Simulation summary

- LiAlS2 (Pna21): G₀W₀@r2SCAN calculated minimum direct gap minus fundamental gap from G0W0, excluding exciton binding 0.00 eV
- KSiBO<sub>4</sub> (P6<sub>3</sub>): G₀W₀@r2SCAN calculated minimum direct gap minus fundamental gap from G0W0, excluding exciton binding 0.09 eV
- Sc<sub>2</sub>(SO<sub>4</sub>)<sub>3</sub> (R-3c): G₀W₀@r2SCAN calculated minimum direct gap minus fundamental gap from G0W0, excluding exciton binding 0.07 eV
- LiGaB2O5 (Pna21): G₀W₀@r2SCAN calculated minimum direct gap minus fundamental gap from G0W0, excluding exciton binding 0.02 eV
- Rb<sub>2</sub>ZrBr<sub>6</sub> (rubidium zirconium bromide) (Fm-3m): G₀W₀@r2SCAN calculated minimum direct gap minus fundamental gap from G0W0, excluding exciton binding 0.00 eV
- Sr2BN2Cl (R-3m): G₀W₀@r2SCAN calculated minimum direct gap minus fundamental gap from G0W0, excluding exciton binding 0.48 eV
- Rb<sub>2</sub>Ac<sub>2</sub>SeS<sub>3</sub> (Pm): G₀W₀@r2SCAN calculated minimum direct gap minus fundamental gap from G0W0, excluding exciton binding 0.00 eV
- Cs2CaSnBr6 (Fm-3m): G₀W₀@r2SCAN calculated minimum direct gap minus fundamental gap from G0W0, excluding exciton binding 0.00 eV